First-principles data

Task: estimate the r2SCAN + Landauer transport result for the Σ77 (8-23)[11-2] symmetric tilt grain boundary in bcc W (remark: this method missed its lab check; may not be converged).
Answer: areal resistance 1.52 fΩ m², average probability of electron reflection 56.7 % and Landauer–Büttiker conductance per unit area 0.3722 ×10¹⁵ S/m²

Q: What does RPBE//rev-vdW-DF2 give for C2H2(ads) → CHC(ads) + H(ads) on the Mo(111) surface?
A: The activation energy (E_a) relative to the adsorbed reactant state is 0.52 eV and the E_a,app (from the gas-phase reactant) is -2.07 eV.

Q: What does ωB97M-V//ωB97X-D3(BJ) give for gaseous RuCp(allyl) (name: (allyl)(cyclopentadienyl)ruthenium)?
A: The Ru(4d) character of the hole left by vertical ionisation is 72 %, the C(2p) character of the hole left by vertical ionisation is 26 % and the RMS radius of the orbital vacated by vertical ionization is 1.5 Å.

Task: estimate the LAK on r2SCAN geometries result for ZnO:Nb (P6_3mc, N_Nb = 8.8×10²⁰ cm⁻³, substitutional on 2.08% of the Zn sublattice) (periodic array of neutral dopants, at the undoped r2SCAN lattice, site symmetry m, no spin-orbit coupling) (remark: not checked against measurements; another form is close in energy, and other methods may prefer it).
Answer: ε_F − ε_c for rigid undoped-host bands at matched electron concentration 1.437 eV and rigid-band DOS at E_F of the host at the same n-type carrier concentration 2.6e+21 per eV per cm³